Calculated properties

Al2In3Cu3As2Se6 [No. 217]
functional: r2SCAN+rVV10
formation energy: -0.57 eV per atom

TmCo4Sn6 [I-42m]
functional: r²SCAN
formation energy: -0.12 eV per atom

cubic perovskite Rh3YB
functional: r²SCAN
formation energy: -0.83 eV per atom

FeMoSi [No. 62]
functional: r2SCAN+rVV10
formation energy: -0.31 eV per atom

Lu2PbS4 [No. 62], spin polarisation off
functional: r2SCAN+rVV10
formation energy: -1.83 eV per atom

Bi4CuNiMg2Lu2 [No. 160]
functional: HSE06+D3
formation energy: -0.55 eV per atom

Sc2Lu3N4 [No. 166], spin polarisation off
functional: r²SCAN
formation energy: -1.85 eV per atom

Li2Be2O3 [Cmc21]
functional: r²SCAN
formation energy: -2.45 eV per atom

Ca5Mg4Ge4 [I4/m]
functional: r²SCAN
formation energy: -0.57 eV per atom

Al2Fe3Nb3 [No. 166]
functional: r²SCAN
formation energy: -0.21 eV per atom

Sr4Be4P4O19H3F [No. 1]
functional: HSE
formation energy: -2.72 eV per atom

RuNiP [No. 189]
functional: r²SCAN
formation energy: -0.50 eV per atom

Al2Fe4WTi [No. 123]
functional: r²SCAN
formation energy: -0.24 eV per atom

Zr4BC [No. 74]
functional: r²SCAN
formation energy: -0.55 eV per atom

CsBa3Ir6O19 [R3]
functional: r²SCAN
formation energy: -1.42 eV per atom

Y2TeSe2 [R-3m]
functional: r²SCAN
formation energy: -1.96 eV per atom